| Formula | Space group | Case | Functional | Result |
|---|---|---|---|---|
| MgMnRu₂ | R3̄m, no. 166 | - | r²SCAN | mean density of states in a window of roughly ±0.4 eV centred on EF 0.987 states/eV per atom; largest atomic spin magnetic moment 3.168 Bohr magnetons |
| Hf4S4Se3Te | P3m1 | - | r2SCAN+rVV10 | mean density of states in a window of roughly ±0.4 eV centred on EF 0.186 states/eV per atom |
| AlHfPd₆ | Amm2, no. 38 | - | HSE | mean density of states in a window of roughly ±0.4 eV centred on EF 0.237 states/eV per atom |
| C₄Hf₃O₂S₂Zr₅ | Pm, no. 6 | - | WC | mean density of states in a window of roughly ±0.4 eV centred on EF 0.284 states/eV per atom |
| S₄ScZr₃ | Pm3̄m, no. 221 | - | r²SCAN | mean density of states in a window of roughly ±0.4 eV centred on EF 0.652 states/eV per atom |
| Co₄Nb₈Sb₃Sn | Cm, no. 8 | (100) in-plane biaxial strain of -3.6%, no out-of-plane cell relaxation | BEEF-vdW | mean density of states in a window of roughly ±0.4 eV centred on EF 0.895 states/eV per atom |
| CaGaSn | P63/mmc | at 3 GPa | GGA-PBEsol | mean density of states in a window of roughly ±0.4 eV centred on EF 0.169 states/eV per atom |
| AlGaNi₂Sn | P2₁/m, no. 11 | - | optB88-vdW | mean density of states in a window of roughly ±0.4 eV centred on EF 0.260 states/eV per atom |
| CoNa₂Se₂ | Ibam, no. 72 | two-up, one-down spin sequence | BEEF-vdW | mean density of states in a window of roughly ±0.4 eV centred on EF 0.623 states/eV per atom; spin polarization around the Fermi energy -20.00 %; largest atomic spin magnetic moment 2.092 Bohr magnetons; ΔE with respect to the parallel-spin start -13.63 meV per Co atom |
| Co₈NbTaW₂ | P3m1, no. 156 | - | HSE | mean density of states in a window of roughly ±0.4 eV centred on EF 0.693 states/eV per atom |
| CoMn₂Ni₉ | P4/mmm, no. 123 | - | AM05+SOC | mean density of states in a window of roughly ±0.4 eV centred on EF 1.184 states/eV per atom; largest atomic spin magnetic moment 3.274 Bohr magnetons; maximum on-site orbital magnetic moment (absolute value) 0.086 Bohr magnetons |
| 4Hb-tantalum disulfide | P6₃/mmc, no. 194 | -3% strain applied along the [11̄00] axis | r2SCAN+rVV10 | mean density of states in a window of roughly ±0.4 eV centred on EF 0.488 states/eV per atom |
| W2Re2S5Te3 | P3m1 | -1% biaxial strain in the (0001) plane | WC | mean density of states in a window of roughly ±0.4 eV centred on EF 0.333 states/eV per atom |
| Sb₆ScY₅ | C2/m, no. 12 | ε_biax = +1.5% in the (001) plane | r²SCAN | mean density of states in a window of roughly ±0.4 eV centred on EF 0.129 states/eV per atom; strain energy per atom 4.135 meV/atom; mean in-plane stress (negative in compression) 1.522 GPa |
| Hf₃Rh₆ScY₂ | I4mm, no. 107 | - | v2-sregTM | mean density of states in a window of roughly ±0.4 eV centred on EF 0.687 states/eV per atom |
| CoIr₇Pd₄ | C2, no. 5 | - | HSE | mean density of states in a window of roughly ±0.4 eV centred on EF 0.690 states/eV per atom; spin polarization around the Fermi energy 1.97 %; largest atomic spin magnetic moment 2.443 Bohr magnetons |